Computed values

gaseous Zn(NMe2) (name: (dimethylamido)zinc) was studied in ωB97X-D3(BJ), where its charge on the Zn atom from Hirshfeld population analysis (HPA) equals 0.29 e, its sum of Hirshfeld atomic charges in the dimethylamido ligand equals -0.29 e, its Hirshfeld ρs(Zn) equals 0.85 and its Hirshfeld spin population on the dimethylamido ligand equals 0.15.

gaseous ZnMe(CH2Ph)⁻ (doublet, anion of: (benzyl)(methyl)zinc) was studied in ωB97X-D3(BJ) (remark: the ion is at best metastable), where its charge on the Zn atom from Hirshfeld population analysis (HPA) equals -0.03 e, its net Hirshfeld charge on the Me ligand equals -0.40 e, its Hirshfeld charge on the benzyl ligand equals -0.56 e, its Hirshfeld ρs(Zn) equals 0.71, its sum of Hirshfeld atomic spin populations over the methyl ligand equals 0.13 and its Hirshfeld spin population on the benzyl ligand equals 0.16.

Within ωB97X-D3(BJ), gaseous Zn(tBu)2⁺ (doublet, cation of: bis(tert-butyl)zinc) is found to have a charge on the Zn atom from Hirshfeld population analysis (HPA) of 0.54 e, a Hirshfeld charge on each tert-butyl ligand of 0.23 e, a Hirshfeld ρs(Zn) of 0.01 and a Hirshfeld spin population on each tert-butyl ligand of 0.49.

gaseous Zn(NMe2)2 (name: bis(dimethylamido)zinc) was studied in ωB97X-D3(BJ), where its charge on the Zn atom from Hirshfeld population analysis (HPA) equals 0.53 e and its Hirshfeld charge on each NMe2 ligand equals -0.27 e.